DFT results

a regular O atom near the interface of amorphous Al2O3 on SnO(001), 6.1 Å into the amorphous Al2O3 from interface 2, total charge +1, reaction: O-H → H on another O, sought towards the channel's middle by r2SCAN+rVV10 (remark: one path at one site in one model; only H's modes are counted, with one too many at the saddle; not checked against measurements) => change in forward barrier height due to zero-point energy, for hydrogen -0.049 eV, ZPE correction to Ea,fwd with D in place of H -0.035 eV, change in reverse barrier height due to zero-point energy, H case -0.042 eV, ΔZPE of the reverse barrier with deuterium -0.030 eV, reaction ZPE change, products minus reactants, with ¹H -0.006 eV, zero-point energy contribution to ΔE of reaction, with deuterium -0.005 eV
a Ge dangling bond (backed by three Ge) near the interface of SiO2 on Ge(001), 1.1 Å into the Ge from interface 2, total charge 0, reaction: Ge• + HF → Ge-F + H by r²SCAN (remark: one path at one site in one model; a route with other bond changes is lower; only H's modes are counted; not checked against measurements) => change in forward barrier height due to zero-point energy, for hydrogen -0.276 eV, ZPE correction to Ea,fwd with D in place of H -0.195 eV, change in reverse barrier height due to zero-point energy, H case -0.004 eV, ΔZPE of the reverse barrier with deuterium -0.003 eV, reaction ZPE change, products minus reactants, with ¹H -0.271 eV, zero-point energy contribution to ΔE of reaction, with deuterium -0.192 eV
N-vacancy defect near the interface between SiO2 and GaN(1-100), 6.2 Å into the GaN from interface 1, total charge +1, reaction: the N vacancy + H2 → 2 H on its cations by r²SCAN (remark: one path at one site in one model; the start is hardly a minimum; only H's modes are counted, with one too many at the saddle; not checked against measurements) => change in forward barrier height due to zero-point energy, for hydrogen -0.029 eV, ZPE correction to Ea,fwd with D in place of H -0.020 eV, change in reverse barrier height due to zero-point energy, H case 0.033 eV, ΔZPE of the reverse barrier with deuterium 0.024 eV, reaction ZPE change, products minus reactants, with ¹H -0.062 eV, zero-point energy contribution to ΔE of reaction, with deuterium -0.044 eV
HCHO(ad) → CH2(ad) + O(ad) on EtCp/Ru(0001) (EtCp precoverage 1.9 × 10¹⁴ cm⁻²), simulation cell of 1.59 nm² in the surface plane by rev-vdW-DF2 => ZPE(TS) − ZPE(reactant state) -0.03 eV